Simulation summary

monoclinic Hf2MnAs2 [Cm] by DFT-PBEsol => net moment 0.43 μB per atom
fluorite-type cobalt disilicide, (111) face, 15.3 Å thick by DFT-PBE => work function 4.99 eV [experiment: CoSi2 (Fm-3m): work function = 4.55 eV (polycrystal)]
1T-PtSSe, neutral vacancy on the platinum sublattice (V_Pt), simulation box of 27 atoms by optB88-vdW (remark: doubtful) => density of states within about 0.4 eV of the Fermi level 0.254 states/eV per atom
Mn2Nb2O7 [C2/m] by MACE-MPA-0 (machine-learned potential) (remark: not the ground state) => bulk modulus 85 GPa
monoclinic yttrium chloride [C2/m], isolated sheet, 1-layer by DFT (LDA) => hole mass (harmonic mean over directions) 2.822 m_e
B20 PtAl [P213], neutral Pt vacancy, 32-atom cell, Al-rich by SCAN (remark: doubtful: it includes the strain energy of another functional's geometry) => defect formation energy -0.05 eV
WSSe, neutral vacancy on the selenium sublattice (V_Se) in a sheet, simulation box of 36 atoms by DFT-PBEsol (remark: doubtful) => electron affinity 4.53 eV
trigonal TiMoC [P3m1], (11-20) face, 7.5 Å thick by DFT-PBE => density of states within about 0.2 eV of the Fermi level 0.789 states/eV per atom
GeSb2Se2Te2, neutral vacancy on the selenium sublattice (V_Se) (next to 3 Sb) in a sheet, 28-site supercell, all Δμ = 0 relative to the elemental phases by LAK (remark: doubtful: it includes the strain energy of another functional's geometry) => defect formation energy 1.45 eV
Sb2SeTe2 [R3m], sheet, 1 layer by PBE+D3(BJ) (remark: doubtful) => electron affinity 4.56 eV
monoclinic BiSb5Te9 [Cm], isolated sheet, 1-layer by PBE+D3(BJ) => mean electron mass 0.10 electron masses
trigonal ordered Ga0.5Al0.5N [P3m1], neutral nitrogen antisite on the aluminum site (N_Al), simulation box of 36 atoms by DFT-PBEsol => mean outward shift of the defect site's first shell of neighbours 0.082 Å, largest shift of a host atom 0.203 Å